Within r2SCAN, SrCaCd2 (Fm-3m) (on the lattice of SrCaAg2) is found to have a min. optical phonon freq. at Γ (imag. as negative) of 70.19 1/cm, an electron-phonon mass enhancement parameter λ of 0.358 and an electron MFP at room temperature of 8.150 nm.